Calculations on TiHfGe2O8 (I-4) (at 2 GPa) with r²SCAN yield a total (electronic + ionic) dielectric constant of 22.3. Calculations on Ga2PbBr6 (R3) (-4.5% biaxial strain in the (0001) plane, other dimensions held) with rVV10 yield an E_strained − E_unstrained of 17.91 meV/atom and a mean biaxial stress (tension positive) of -2.261 GPa. With r²SCAN, we obtain for ZnCdLi2P2 (R3m) an atomic volume of 17.2 Å3/atom. Calculations on Al2Mn (P6/mmm) with HSE (remark: not the ground state) yield a magnetization M of 1.25 Bohr magnetons per atom. With r²SCAN, we obtain for AgCuCa10 (I4/mmm) (under biaxial strain of +2.4% in the (110) plane, other dimensions fixed) a mean density of states in a window of roughly ±0.4 eV centred on EF of 0.986 states/eV per atom, an E_strained − E_unstrained of 6.793 meV/atom and a mean biaxial stress (tension positive) of 1.173 GPa. With HSE12s, we obtain for TiPbLa2O6 (R-3) a calculated energy gap of 3.21 eV. With MACE-MPA-0 (machine-learned potential), we obtain for InAg2NaCl6 (R3) (biaxial ε∥ = -3%, (0001) plane) an atomic volume of 25.1 Å3/atom. With GGA-PBEsol, we obtain for Ti2ZnSn (I4/mmm) a heat of formation of -0.35 eV atom⁻¹. With GGA-PBEsol, we obtain for InCuPd4 (P3m1) (remark: doubtful) a largest single-site spin moment (m_max) of 0.140 μB. With r²SCAN, we obtain for HfGa2MgO6 (R3) (+2.4% axial strain along [11-20] at fixed cross-section) a total (electronic + ionic) dielectric constant of 16.5. With MS0, we obtain for Pt2RuV (P4/mmm) (in the VFePt2 lattice) a calculated energy gap of 0.00 eV. Calculations on WReS2Se2 (Cm) with rVV10 yield a mean density of states in a window of roughly ±0.2 eV centred on EF of 0.445 states/eV per atom. With LDA, we obtain for WMo3Te8 (P-6m2) (remark: doubtful: it includes the strain energy of another functional's geometry) a ΔE_mix vs. P-6m2 MoTe2 and P-6m2 WTe2 of -0.931 meV/atom. Calculations on SnGeC6 (P3m1) with HSE yield a K0 of 223 GPa. With LDA (VWN), we obtain for PdCo3Ni2 (P-6m2) a mean density of states in a window of roughly ±0.2 eV centred on EF of 1.102 states/eV per atom, a spin polarisation near the Fermi level of -69.62 % and a largest single-site spin moment (m_max) of 1.784 μB. Calculations on SnInAu (R-3m) with r²SCAN (remark: without LO-TO splitting) yield a highest optical phonon frequency at Γ of 126 1/cm.